DFT results

interstitial F at the coincidence interface of Al-terminated θ-CuAl2(001) with O-terminated α-quartz SiO2(0001), A = 1.08 nm² per solute, coincidence lattice of 3:5 surface meshes, azimuthal rotation 15°, SiO2 strained by 3.5% and -0.4%
functional: r2SCAN
remark: not checked against measurements; an idealized interface, with no sites tried inside the SiO2; the partner has distorted
most negative segregation energy from an interstitial site in bulk CuAl2 (negative if segregation is favoured): -1.84 eV

moly disilicide [I4/mmm, no. 139], suspended (110)-oriented film, 1.36 nm in thickness,, [1-1-1] transport, 6 ML slab, 300 K
functional: PBEsol on rescaled r²SCAN geometries
remark: not checked against measurements
width-normalised ballistic conductance for a chemical potential shift of -0.2 eV: 6.17 G₀/nm
width-normalised ballistic conductance for a chemical potential shift of -0.1 eV: 5.42 G₀/nm
width-normalised ballistic conductance for a chemical potential shift of +0.1 eV: 6.41 G₀/nm
width-normalised ballistic conductance for a chemical potential shift of +0.2 eV: 6.50 G₀/nm

InGaZnO4 in a low-density amorphous state at 5.24 g/cm³, Ga atom (bonded to 4 O; 2.06 Å from the defect) at an O vacancy (charge +2; the missing O was bonded to 1 In, 1 Ga and 1 Zn; nearest metals Ga at 2.1 Å, In at 2.4 Å, Zn at 2.4 Å, Zn at 2.8 Å and In at 3.2 Å)
functional: r2SCAN
remark: not checked against measurements; a learned potential made the glass; without the cell's charged background, about 0.2 eV higher per unit of positive charge; with the core hole its sign may differ
Ga 1s binding energy shift in the initial-state approximation, relative to the Ga mean in the pristine film: -0.31 eV
defect-induced initial-state shift in the Ga 1s binding energy of the same atom: 0.31 eV

ZB indium monophosphide, Cu interstitial (Cu_{i}), q = +1, n_def = 1 × 10²⁰ cm⁻³, no scattering by free carriers
functional: r²SCAN + T-matrix and Boltzmann transport
remark: this method missed its lab check on dopants that give free carriers; the defect's scattering is probably a little low; rough, as an atom is too loosely held to be harmonic
mode-averaged phonon-defect scattering rate at 0.5 THz with only the interatomic force constants (IFCs) perturbed: 0.0093 ns⁻¹
mode-averaged phonon-defect scattering rate at 1 THz with only the interatomic force constants (IFCs) perturbed: 0.39 ns⁻¹
mode-averaged phonon-defect scattering rate at 1.5 THz with only the interatomic force constants (IFCs) perturbed: 11 ns⁻¹
mode-averaged phonon-defect scattering rate at 2 THz with only the interatomic force constants (IFCs) perturbed: 39 ns⁻¹
mode-averaged phonon-defect scattering rate at 3 THz with only the interatomic force constants (IFCs) perturbed: 37 ns⁻¹

C2H4(ads) on clean Cu(111), adsorbed without dissociation, 1.14/nm²
functional: RPBE
closest bonding distance of adsorbate C to surface Cu: 2.38 Å

gaseous BiMe, name: methylbismuth
functional: ωB97M-V//ωB97X-D3(BJ)
energy of the relaxed cation relative to the cation at the neutral geometry: -0.03 eV
energy of the optimised anion relative to the vertically formed anion: -0.03 eV

reaction AlH(hfac)* → Al(hfac)* + H* on Ir(111), hfac: hexafluoroacetylacetonate
functional: harmonic transition-state theory on optB88-vdW//rev-vdW-DF2
remark: the same calculation in rev-vdW-DF2 missed its lab check on barriers; a bond is so stretched that an adsorbate may be little more than its pieces; the barrier may be far too high, as the path may not begin at the reactant's lowest pose
log10 of the forward rate coefficient in s⁻¹ at 200 °C: 7.3
log10 of the forward rate coefficient in s⁻¹ at 300 °C: 8.2
log10 of the forward rate coefficient in s⁻¹ at 400 °C: 8.8

titanium disilicide [Fddd, no. 70], migration of the Cl interstitial, slowest diffusion direction [010], axes ordered a ≤ b ≤ c, in the ground state Cl occupies the site of a kicked-out Si atom
functional: PBEsol + harmonic transition-state theory on rescaled r²SCAN geometries and vibrations
remark: not checked against measurements; most of the impurity would be trapped at vacancies, so a measured diffusivity would be lower
log10 diffusivity (m²/s, T = 100 °C): -25.4
log10 diffusivity (m²/s, T = 400 °C): -17.0
log10 diffusivity (m²/s, T = 800 °C): -13.2
effective activation energy of diffusivity, −k_B d(ln D)/d(1/T), at 400 °C: 1.39 eV
log10 of the diffusion pre-exponential factor D_0 (m²/s) at 400 °C: -6.7

β-trisilicon tetranitride [P63/m, no. 176], vacant N site (Va_{N}), 3-coordinate N site, mean N–Si bond length 1.73 Å, spin-only moments 0 μB (charge +3) and 1 μB (charge +2)
functional: HISS
remark: one charge is never the lowest (negative U); such values missed their lab check
emission linewidth at 0 K for electron capture by the +3 charge state: 0.63 eV

gaseous SiHMeCl, name: chlorohydrido(methyl)silicon
functional: ωB97M-V without VV10//ωB97X-D3(BJ)
dipole moment: 1.83 D

wurtzite Al0.67Sc0.33N with C on 2.08% of the anion sites and O on 2.08% of the anion sites, stress-free, one quasi-random Al32Sc16CN46O cell
functional: r²SCAN+rVV10
mean Born effective charge of oxygen at right angles to the c axis: -2.36 e
mean transverse (Born) effective charge Z*_T of O for displacement and polarization along c: -2.45 e
mean Born effective charge of carbon at right angles to the c axis: -2.55 e
mean transverse (Born) effective charge Z*_T of C for displacement and polarization along c: -3.53 e

aluminium arsenide [F-43m, no. 216], 1/6[11-2](111) slip, glide set, ε_xx = ε_yy = +2% with z along the slip-plane normal
functional: HSE06 on r²SCAN geometries
remark: not checked against measurements
γ_us (normal relaxation only): 1249 mJ/m²
generalized stacking fault energy (GSFE) at the end of the slip path, relaxed only normal to the fault plane: 31.3 mJ/m²

monoclinic (P21/c) ZrO2, clamped to the polar phase's (111) plane at +1% biaxial strain, in its own lowest orientation
functional: HSE06 on r²SCAN+rVV10 geometries
remark: not checked against measurements
relative energy with respect to the ferroelectric Pca2_1 film: 21.2 meV per formula unit

the reaction CHCCHCO* → CHCCHC* + O* on Rh(111)
functional: rev-vdW-DF2
remark: not checked against measurements
reaction energy relative to isolated adsorbed species, without coadsorbate interactions: 0.13 eV

the gas-phase reaction GeCl(OH)3 → Ge(OH)3 + Cl
functional: a collision-limit estimate on ωB97M-V//PBE0-D3(BJ)
remark: not checked against measurements
upper-limit estimate of log10(k_∞ / s⁻¹) at T = 200 °C: -27.0
upper-limit estimate of log10(k_∞ / s⁻¹) at T = 300 °C: -19.3
upper-limit estimate of log10(k_∞ / s⁻¹) at T = 400 °C: -13.9

amorphous InGaO_x (In/Ga = 1/1), Ga atom (bonded to 4 O; 3.44 Å from the defect) at interstitial H (charge +1; as a hydroxyl; nearest metals In at 2.7 Å, In at 2.7 Å, Ga at 2.8 Å, In at 2.8 Å and In at 2.9 Å)
functional: HSE06 on r²SCAN geometries
remark: such values missed their lab check; a learned potential made the glass; includes a lasting rearrangement of the glass
⁷¹Ga quadrupolar coupling constant C_Q: -20.8 MHz

gas-phase dissociation ZnMe(OiPr) → ZnMe + OiPr
functional: CCSD(T)//ωB97X-D3(BJ)
remark: not checked against measurements
BDE(0 K): 4.06 eV

SrHfO3 perovskite with 1 Sr on Hf sites and 1 oxygen vacancy per 8 f.u., lowest-energy configuration found, zero stress, space group P1, pseudocubic axes a ≤ b ≤ c, single-domain response at 0 K and constant strain
functional: r²SCAN+rVV10 with PBEsol's Born charges and ε∞
remark: this method missed its lab check
directionally averaged static relative permittivity ε_r: 27.5
static ε_r (E ∥ a): 26.6
ε_b(0): 28.6
total (ionic + electronic) dielectric constant in the c direction: 27.3

(CH3)3CNH adspecies on the Si termination of tetragonal WSi2(112)
functional: r²SCAN+rVV10//rev-vdW-DF2
remark: the same calculation in rev-vdW-DF2 missed its lab check
formation energy relative to CH4(g), NH3(g) and H2(g): 1.58 eV

interstitial N in a stack of monoclinic HfO2(010) between W(110) electrodes with 5.6 more O per nm², 1.7 Å from the outermost atomic plane of the electrode at interface 1, 9.4×10¹³ cm⁻²
functional: HSE06
remark: one site in one model; the defect moves or rebonds away from this site; not checked against measurements
E_f at the electrode's E_F (N2 molecule reference): -1.13 eV

tantalum trialuminide(213) surface [I4/mmm, no. 139], outer planes as cut: Al/Al/Ta/Al at depths of 0.0/0.4/0.7/1.1 Å, axes: 3.8 × 3.8 × 8.6 Å
functional: RPBE//rev-vdW-DF2
remark: not checked against measurements
surface energy (at mid-range chemical potentials): 1.64 J m⁻²

a-InGaZnO (In:Ga:Zn = 2:1:2), In atom (bonded to 5 O and 1 H; to 6 O without the defect; 2.13 Å from the defect) at an O vacancy holding one H (charge -1; as H on metal; the missing O was bonded to 2 In and 2 Zn; nearest metals Zn at 2.0 Å, In at 2.1 Å, In at 2.3 Å, Zn at 2.4 Å and Ga at 2.7 Å)
functional: r2SCAN
remark: such values missed their lab check, which had only other elements; a learned potential made the glass; it may ionize in a larger cell; metals trap two of the electrons, and in HSE06 such forms are almost never as stable as charge +1
¹¹⁵In quadrupolar coupling constant C_Q: 139 MHz
asymmetry parameter of the nuclear quadrupole interaction: 0.70

3C-carborundum, substitutional B impurity at the C site (B_{C})
functional: r2SCAN
unpaired electron number in the q = 0 state: 1
unpaired electron number in the q = -1 state: 0.0

partially F-terminated GaN(0001) (three F to every four top Ga atoms), surface F atom (bonded to Ga; level with the surface's top heavy atom; one of 3 alike)
functional: HSE06 ΔSCF on r²SCAN+rVV10 geometries
remark: its lab check passed, but had no case like this; the slab has an unscreened polarization field
F 1s XPS binding energy on the vacuum scale with single-line experimental calibration: 690.45 eV

gaseous GaOBr⁺, doublet, cation of: bromooxogallium
functional: ωB97X-D3(BJ)
Hirshfeld charge q(Ga): 0.94 e
Hirshfeld charge q(O): -0.09 e
Hirshfeld charge q(Br): 0.16 e
net Hirshfeld spin population at the Ga site: 0.05
net Hirshfeld spin population at the O site: 0.95
net Hirshfeld spin population at the Br site: 0.00

Si2ON2 [Cmc21], interstitial Ag, with the pure elements as reservoirs
functional: r²SCAN with HSE06 band edges
remark: a lower state may be missing; not checked against measurements
E_form (E_F at midgap): 2.51 eV
lowest-formation-energy charge state at midgap: 1 e

NH3* dissociation to NH2* + H* on CO/Mo(110) with 12.5 CO species/nm², supercell area of 1.12 nm²
functional: optB88-vdW//rev-vdW-DF2
remark: the same calculation in rev-vdW-DF2 missed its lab check on clean surfaces' barriers
activation barrier relative to the adsorbed reactant: 1.23 eV
change in apparent activation energy relative to the clean surface, both measured from the gas phase: 0.68 eV

the gas-phase reaction AsCl2Br → AsCl2 + Br
functional: a collision-limit estimate on r²SCAN-D4//PBE0-D3(BJ)
remark: not checked against measurements
upper-limit estimate of log10(k_∞ / s⁻¹) at T = 200 °C: -11.6
upper-limit estimate of log10(k_∞ / s⁻¹) at T = 300 °C: -6.7
upper-limit estimate of log10(k_∞ / s⁻¹) at T = 400 °C: -3.3

an isolated pair of neutral Ga atoms, lowest electronic state found
functional: scalar-relativistic r²SCAN
highest occupied molecular orbital energy at a separation of 2 Å: -4.78 eV
highest occupied molecular orbital energy at a separation of 2.2 Å: -4.52 eV

polar orthorhombic (Pca21) Hf0.5Zr0.5O2 with Ce on 3.12% of the cation sites, stress-free, one quasi-random Zr16Hf15CeO64 cell, uniform polarization reversal with the polar and spacer layers swapping roles
functional: HSE06 on r²SCAN+rVV10 geometries
remark: another path to the same state is lower
calculated bandgap (at the transition state): 4.23 eV

amorphous In-Ga-Zn oxide (In:Ga:Zn = 2:1:1), In atom (neighbours O at 2.10, 2.11, 2.16, 2.17 and 2.22 Å; nearest metal In at 3.15 Å; 2.14 Å from the defect) at an O vacancy (charge +2; the missing O was bonded to 4 In; nearest metals In at 2.1 Å, In at 2.5 Å, In at 2.6 Å, In at 2.7 Å and Zn at 3.6 Å)
functional: r2SCAN
remark: such values missed their lab check, which had only other elements; a learned potential made the glass
¹¹⁵In quadrupolar coupling constant C_Q: 219 MHz
asymmetry parameter of the nuclear quadrupole interaction: 0.86

gas-phase reaction ZrF4 + H2O → ZrF3(OH) + HF
functional: transition-state theory on PBE0-D3(BJ)
remark: not checked against measurements; the saddle lies below the separated products; the barrier from the reactants' complex may be much higher
log10(k′/s⁻¹), with k′ the pseudo-first-order rate constant at 100 Pa co-reactant and 200 °C: 2.5
log10(k′/s⁻¹), with k′ the pseudo-first-order rate constant at 100 Pa co-reactant and 300 °C: 2.6
log10(k′/s⁻¹), with k′ the pseudo-first-order rate constant at 100 Pa co-reactant and 400 °C: 2.7